[HSE06 on r2SCAN geometries] amorphous In-Zn oxide (In:Zn = 1:2), Zn atom (bonded to 4 O; 3.02 Å from the defect) at interstitial H (charge -1; as H on metal; nearest metals Zn at 1.7 Å, Zn at 1.8 Å, In at 2.9 Å, Zn at 3.0 Å and Zn at 3.2 Å) (remark: such values missed their lab check; a learned potential made the glass; usually not the lowest form at this charge; the sign means little, as η is near 1): ⁶⁷Zn quadrupole coupling C_Q (eQV_zz/h) = 20.0 MHz